Simulation summary

Calculations on a single Rh atom adsorbed on Si(111) with a monolayer of H (one atop each top-layer Si atom) (including any reaction with the surface) with PBEsol (remark: the same calculation in r2SCAN+rVV10 missed its lab check; it reacts with the surface, and a lower structure may well be missing) yield a single-atom adsorption strength relative to the gas-phase atom (higher = more strongly bound) of 5.76 eV.
Calculations on an adsorbed Co monomer on clean TaN(100) (cubic, distorted) (unreacted with the surface) with RPBE (remark: the same calculation in r2SCAN+rVV10 missed its lab check; a soft, vacancy-free slab, unlike the real crystal) yield a single-atom adsorption strength relative to the gas-phase atom (higher = more strongly bound) of 2.51 eV.
Calculations on an Au adatom on Ag(111) (unreacted with the surface) with PBEsol (remark: the same calculation in r2SCAN+rVV10 missed its lab check) yield a single-atom adsorption strength relative to the gas-phase atom (higher = more strongly bound) of 2.98 eV.
Calculations on a single Rh adatom on bare Si0.5Ge0.5(100), with buckled dimers (p(2×2)) (including any reaction with the surface) with PBEsol (remark: the same calculation in r2SCAN+rVV10 missed its lab check; an atom lies within the surface; it reacts with the surface, and a lower structure may well be missing) yield a single-atom adsorption strength relative to the gas-phase atom (higher = more strongly bound) of 6.41 eV.
Calculations on one Cu adatom on TiN(111) fully covered with NH at the bulk-continuation N sites (unreacted with the surface) with PBEsol (remark: the same calculation in r2SCAN+rVV10 missed its lab check; an idealized termination) yield a single-atom adsorption strength relative to the gas-phase atom (higher = more strongly bound) of 2.36 eV.
With r²SCAN+rVV10, we obtain for a single Ta adatom on bare monoclinic HfO2(-111) (unreacted with the surface) (remark: this method missed its lab check; rests on an intact structure that is metastable against reacting with the surface) a single-atom adsorption strength relative to the gas-phase atom (higher = more strongly bound) of 3.57 eV.
With rev-vdW-DF2, we obtain for a single Sn adatom on hydroxylated α-Al2O3(0001), with 15.3 bridging OH per nm² (unreacted with the surface) (remark: the same calculation in r2SCAN+rVV10 missed its lab check; the program warned about an electronic state) a single-atom adsorption strength relative to the gas-phase atom (higher = more strongly bound) of 1.25 eV.
With PBEsol, we obtain for a single Mo adatom on Ir(111) (unreacted with the surface) (remark: the same calculation in r2SCAN+rVV10 missed its lab check) a single-atom adsorption strength relative to the gas-phase atom (higher = more strongly bound) of 5.84 eV.